Calculated properties

r2SCAN gives a neutral N interstitial (N_i) in HfZrTi4N6 [P3m1] (supercell size: 48 atoms) a N(E) within ~0.4 eV of E_F of 0.367 states/eV per atom. HSE06 gives B2 MnPd [Pm-3m] a N(E) within ~0.4 eV of E_F of 0.367 states/eV per atom and a largest local magnetic moment (spin contribution) of 4.412 μB. When MnPd (CuAuI type, P4/mmm) is measured, the ordered moment is 4.4 μB (for Mn, 298 K, neutron diffraction). PBEsol predicts that Be incorporated on the Sn sublattice (Be_Sn) in Ta3Sn [Pm-3n] (6.25% Be doping) (remark: doubtful: the k-mesh, or the interpolation on it, may be too coarse) has a N(E) within ~0.4 eV of E_F of 0.987 states/eV per atom. GFN1-xTB (tight binding) gives a neutral S monovacancy (V_S) (site 7 of 8) in NbWS4 [R3m] (supercell size: 36 atoms) a N(E) within ~0.4 eV of E_F of 0.518 states/eV per atom. r2SCAN gives a neutral Ge vacancy (site 3 of 6) in SnGe3 [R3m] (32-atom cell) a N(E) within ~0.4 eV of E_F of 0.133 states/eV per atom. HSE06 predicts that a neutral Ir monovacancy (V_Ir) (next to 8 Al, 5 Ir and 1 Pt) in Ir3PtAl4 [P4/mmm] (supercell size: 32 atoms) has a N(E) within ~0.4 eV of E_F of 0.184 states/eV per atom. r2SCAN predicts that Ti substituting for W in Co2WSi2 [I4/mmm] (1 in 5) (remark: doubtful: the average over energy may be far from the value at the Fermi level itself, and can even change the other way) has a N(E) within ~0.4 eV of E_F of 0.539 states/eV per atom. SCAN predicts that MgZr3 [Pmmn] has a N(E) within ~0.4 eV of E_F of 1.039 states/eV per atom. HSE06 predicts that MnPdP [P-62m] has a N(E) within ~0.4 eV of E_F of 0.332 states/eV per atom, a spin polarization near the Fermi level of -4.91 % and a largest local magnetic moment (spin contribution) of 3.361 μB. PBEsol predicts that a neutral Al monovacancy (V_Al) in Sc3AlN2 [P63/mmc] (supercell size: 48 atoms) has a N(E) within ~0.4 eV of E_F of 0.393 states/eV per atom. r²SCAN-L predicts that MnAl (manganese aluminum) [Pm-3m] has a N(E) within ~0.4 eV of E_F of 0.750 states/eV per atom, a spin polarization near the Fermi level of -23.91 % and a largest local magnetic moment (spin contribution) of 2.963 μB. Experiment gives MnAl (τ, P4/mmm) an ordered moment of 1.94 μB (for Mn). optB88-vdW gives Bi substituting for Ti in AlB2-type TiB2 [P6/mmm] (1 in 8) a N(E) within ~0.4 eV of E_F of 0.231 states/eV per atom. PBEsol predicts that Ti incorporated on the Ge sublattice (Ti_Ge) in A15 triniobium germanide (substituted fraction x = 1/8) has a N(E) within ~0.4 eV of E_F of 1.012 states/eV per atom. r2SCAN predicts that NiCu2Al [Cm] has a N(E) within ~0.4 eV of E_F of 0.480 states/eV per atom. r²SCAN+SOC predicts that In incorporated on the Sn sublattice (In_Sn) in Cu3Sn2Bi [P63/mmc] (substituted fraction x = 1/12) has a N(E) within ~0.4 eV of E_F of 0.376 states/eV per atom. HSE06 gives Sn incorporated on the Ga sublattice (Sn_Ga) in AgCu2GaS4 [I-42m] (substituted fraction x = 1/4) a N(E) within ~0.4 eV of E_F of 0.503 states/eV per atom. HSE06 predicts that neutral Ar in an interstitial position (Ar_i) in Zr3SnTe8 [P63mc] (supercell size: 24 atoms) has a N(E) within ~0.4 eV of E_F of 0.290 states/eV per atom. r2SCAN gives Ag incorporated on the Cu sublattice (Ag_Cu) in Ti6CuZn [P4/mmm] (substituted fraction x = 1/4) a N(E) within ~0.4 eV of E_F of 1.255 states/eV per atom. r²SCAN+D3(BJ) predicts that As incorporated on the Se sublattice (As_Se) (next to 3 Ta) in HfTaS2Se2 [Cm] (substituted fraction x = 1/12) has a N(E) within ~0.4 eV of E_F of 0.306 states/eV per atom. OFR2 predicts that Ir incorporated on the Rh sublattice (Ir_Rh) in RuRhAl2 [Fm-3m] (substituted fraction x = 1/8) (remark: doubtful) has a N(E) within ~0.4 eV of E_F of 0.407 states/eV per atom. LDA gives a neutral N interstitial (N_i) in Mn6N [C2/m] (supercell size: 28 atoms) a N(E) within ~0.4 eV of E_F of 1.190 states/eV per atom. BEEF-vdW predicts that a neutral Zr interstitial (Zr_i) in ZrBi [P213] (supercell size: 32 atoms) has a N(E) within ~0.4 eV of E_F of 0.609 states/eV per atom. r2SCAN gives a neutral Mg monovacancy (V_Mg) (12-fold site) in Mg3Ag7Ga2 [I4/mmm] (supercell size: 24 atoms) a N(E) within ~0.4 eV of E_F of 0.276 states/eV per atom. HSE06 predicts that P incorporated on the O sublattice (P_O) (site 2 of 3) in Ru2O5 [C2/c] (substituted fraction x = 1/20) has a N(E) within ~0.4 eV of E_F of 0.381 states/eV per atom.